Within DFT-LDA, the V_Cu^0 defect in trigonal CoNiCuAl2 (P3m1) (cell size N_atoms = 30) is found to have a near-Fermi-level density of states (DOS, window half-width ≈ 0.4 eV) of 0.613 states/eV per atom.
The V_Ba^0 defect (18-fold site) in hexagonal Ba3In3Ga2 (P63/mmc) (supercell size: 32 atoms, reference: pure elements) was studied in MS1 (remark: doubtful: it includes the strain energy of another functional's geometry), where its formation energy equals 1.74 eV.
Cd3HgS3Se (Cm) was studied in MACE-MPA-0 (machine-learned potential), where its average volume per atom equals 27.5 Å³/atom.
Within DFT (PBEsol), tetragonal BaMg6Ag2 (P4/mmm) is found to have a bulk modulus B0 of 39 GPa.
Within r2SCAN0, monoclinic Sn7Si5 (Pm) is found to have a calculated largest gap near EF of 1.378 eV and a calculated energy separation between the highest filled and lowest empty states of 1.378 eV.
RuO2 (P42/mnm) was studied in DFT (PBEsol), where its ΔHf equals -1.16 eV/atom. As measured, RuO2 (P42/mnm) has a formation enthalpy of -72.8 kcal/mol (298 K).
Within r2SCAN meta-GGA, the rhombohedral Ti2RhNiSb2(11-20) surface (R3m) (slab thickness = 4.2 Å) is found to have an E_vac − E_VBM of 4.37 eV.
tetragonal Y3ScAg2 (P4/mmm) was studied in DFT (PBEsol), where its calculated E_gap equals 0.00 eV.
The As_P defect in tetragonal Cu3PSe4 (I-42m) (on 1 of 4 sublattice sites) was studied in r2SCAN meta-GGA, where its unit cell dimension a equals 5.520 angstrom, its unit-cell parameter c equals 10.87 angstrom, its mean distance between the dopant and its 4 nearest neighbours equals 2.421 angstrom and its change in cell volume per atom equals 1.222 %.
The V_Sr^0 defect (5-fold site) in orthorhombic SrRuO3 (C2221) (supercell size: 40 atoms, reference: pure elements) was studied in SevenNet-l3i5 (machine-learned potential), where its formation energy equals 5.13 eV.
Within PET-OMat-S (machine-learned potential), Al substituting for Si in MgInSiN3 (Cc) (1 in 8) (remark: doubtful: the cell isn't fully relaxed) is found to have a substitutional energy of 1.02 eV.
A neutral Ge vacancy (site 1 of 3) in Ge3Sb2SeTe5 (Cm) (33-atom cell) was studied in HSEsol, where its near-Fermi-level density of states (DOS, window half-width ≈ 0.4 eV) equals 0.233 states/eV per atom.